Simulation summary

We ran r²SCAN on an O atom (bonded to 3 In and 1 Zn; 2.96 Å from the defect) at an O vacancy holding one H (charge +1; as H on metal; the missing O was bonded to 1 In, 1 Ga and 1 Zn; nearest metals Ga at 1.8 Å, Zn at 1.9 Å, In at 2.2 Å, Zn at 3.2 Å and Ga at 3.2 Å) in amorphous InGaZnO4 (cooled at 270 K/ps) (remark: not checked against measurements; a learned potential made the glass; without the cell's charged background, about 0.2 eV higher per unit of positive charge; with the core hole its sign may differ) and found that its ΔEB(O 1s, initial state) with respect to the pristine-film O average is -0.38 eV and its initial-state chemical shift of the O 1s XPS binding energy from the same atom's defect-free value is 0.14 eV. When an O atom (bonded to 1 In and 3 Zn; 3.69 Å from the defect) at interstitial H (charge +1; as a hydroxyl; nearest metals Zn at 2.4 Å, Zn at 2.4 Å, Zn at 2.4 Å, In at 2.5 Å and In at 2.7 Å) in amorphous In-Zn oxide (In:Zn = 1:3) is calculated with r²SCAN (remark: not checked against measurements; a learned potential made the glass; without the cell's charged background, about 0.2 eV higher per unit of positive charge; with the core hole its sign may differ), the ΔEB(O 1s, initial state) with respect to the pristine-film O average is -0.12 eV and the initial-state chemical shift of the O 1s XPS binding energy from the same atom's defect-free value is -0.03 eV. We ran r²SCAN on an O atom (bonded to 4 Zn; 3.89 Å from the defect) at interstitial H (charge -1; as H on metal; nearest metals In at 1.8 Å, Ga at 2.4 Å, Zn at 2.6 Å, Zn at 2.7 Å and Ga at 3.3 Å) in amorphous In-Ga-Zn oxide (In:Ga:Zn = 1:1:4) (remark: not checked against measurements; a learned potential made the glass; usually not the lowest form at this charge; without the cell's charged background, about 0.2 eV higher per unit of positive charge; with the core hole its sign may differ) and found that its ΔEB(O 1s, initial state) with respect to the pristine-film O average is -0.58 eV and its initial-state chemical shift of the O 1s XPS binding energy from the same atom's defect-free value is 0.00 eV. We ran r²SCAN on an O atom (bonded to 4 In; 2.57 Å from the defect) at an O vacancy (charge +2; the missing O was bonded to 4 In; nearest metals In at 2.3 Å, In at 2.4 Å, In at 2.5 Å, In at 2.6 Å and In at 3.6 Å) in amorphous InGaZnO_x (In/Ga/Zn molar ratio 3/1/1) (remark: not checked against measurements; a learned potential made the glass; without the cell's charged background, about 0.2 eV higher per unit of positive charge; with the core hole its sign may differ) and found that its ΔEB(O 1s, initial state) with respect to the pristine-film O average is 0.42 eV and its initial-state chemical shift of the O 1s XPS binding energy from the same atom's defect-free value is 0.55 eV. When an O atom (bonded to 2 In and 1 Ga; 2.68 Å from the defect) at an O vacancy holding one H (charge -1; as H on metal; the missing O was bonded to 1 In and 2 Ga; nearest metals Zn at 1.7 Å, In at 1.8 Å, In at 2.3 Å, In at 2.4 Å and Ga at 3.5 Å) in amorphous InGaZnO_x (In/Ga/Zn molar ratio 4/1/1) is calculated with r²SCAN (remark: not checked against measurements; a learned potential made the glass; metals trap two of the electrons, and in HSE06 such forms are almost never as stable as charge +1; without the cell's charged background, about 0.2 eV higher per unit of positive charge; with the core hole its sign may differ), the ΔEB(O 1s, initial state) with respect to the pristine-film O average is -0.55 eV and the initial-state chemical shift of the O 1s XPS binding energy from the same atom's defect-free value is -0.21 eV.